| Compound | Space group | Case | Functional | Remark | Result |
|---|---|---|---|---|---|
| Mn-Fe-Ni compound Mn2FeNi | P4/mmm, No. 123 | - | DFT-PBEsol | - | lattice parameter a 2.833 Å; unit-cell edge length c 5.595 Å; density 8.296 g/cm3; average nearest-neighbor distance 2.433 Å; shortest interatomic distance d_min 2.423 Å |
| Zr2CN | C2/m, No. 12 | - | DFT-PBE | - | enthalpy of formation -1.39 eV atom⁻¹ |
| titanium tantalum carbide TiTaC2 | R-3m, No. 166 | phosphorus atom occupying a carbon lattice site, 1 in 14 | AM05 | doubtful: it includes the strain energy of another functional's geometry | substitution energy E_sub 1.35 eV |
| PtPdSi | F-43m | neutral Si-on-Pt antisite, 24-atom cell, from the pure elements | PET-OMAD-S (machine-learned potential) | - | formation energy E_f 2.02 eV |
| HfSTe | P3m1, No. 156 | arsenic atom occupying a sulfur lattice site, 1 in 9 | DFT (LDA) | - | near-Fermi-level density of states (DOS, window half-width ≈ 0.4 eV) 0.208 states/eV per atom |
| Al2PAs | R3m, No. 160 | - | PET-OMAD-S (machine-learned potential) | - | mean atomic volume 21.6 Å³ per atom |
| PdNb2S6 | C2/m | sheet, 2 layers | r²SCAN+D3(BJ) | - | calculated bandgap 0.00 eV |
| iridium telluride IrTe2 | P-3m1, No. 164 | - | PBE+D3(BJ) | - | near-Fermi-level density of states (DOS, window half-width ≈ 0.2 eV) 0.569 states/eV per atom; average electron speed at the Fermi level 6.056 10⁵ m/s |